compound & case & functional & remark & result \\
\hline
bulk GaAs (F-43m) in which Si substitutes for 6.25% of the Ga (N_Si = 1.4×10²¹ cm⁻³) & periodic array of neutral dopants, at the undoped r2SCAN lattice, no spin-orbit coupling & TASK on r2SCAN geometries & not checked against measurements & folding-corrected band slope dE/dk at the Fermi surface relative to the undoped band's 1; spectral weight of the unfolded band at the Fermi surface 91 %; proportion of the band's wavefunction weight on Si sites at E = E$_F$ 6.9 %; projected weight of the undoped band on the atom to be replaced, at the Fermi surface 3.9 % \\
the gas-phase dissociation InI3⁻ → InI2 + I⁻ & - & ωB97M-V//ωB97X-D3(BJ) & not checked against measurements & fragmentation energy at 0 K 2.03 eV \\
surface reaction AlHCl_ads → AlH_ads + Cl_ads on IrAl(110), Al/Ir termination & - & harmonic transition-state theory on r2SCAN+rVV10//rev-vdW-DF2 & the same calculation in rev-vdW-DF2 missed its lab check on barriers & base-10 logarithm of the per-site reverse rate constant in s⁻¹ at 300 °C and unit coverages 11.3 \\
the gas-phase dissociative electron attachment e⁻ + ZrCl4(PH3) → ZrCl3(PH3) + Cl⁻ & - & B2GP-PLYP-D3(BJ)//ωB97X-D3(BJ) & not checked against measurements & thermochemical threshold E$_{th}$(0 K) 1.26 eV \\